Simulation summary

Ta(NMe2)5 adsorbed on dried amorphous SiO2, with strained, exposed Si and 1.4 free OH per nm², adsorbed as the whole molecule, 0.69 per square nanometre by r2SCAN+rVV10 (remark: one small patch, and a learned potential made the glass; the surface is metastable, as it has a lower form; at best metastable, as a reacted form is lower in r2SCAN+rVV10) → deformation energy of the surface 3.14 eV, deformation energy of the adsorbate 2.91 eV, interaction energy of the deformed adsorbate and surface -7.75 eV, nonlocal dispersion term of the adsorption energy -0.92 eV
MeSO3H adsorbed on amorphous HfO2 with 6.7 OH per nm², coverage 0.84 per nm², intact by r2SCAN+rVV10 (remark: one small patch, and a learned potential made the glass; at best metastable, as a reacted form is lower in r2SCAN+rVV10) → deformation energy of the surface 0.24 eV, deformation energy of the adsorbate 0.31 eV, interaction energy of the deformed adsorbate and surface -1.76 eV, nonlocal dispersion term of the adsorption energy -0.39 eV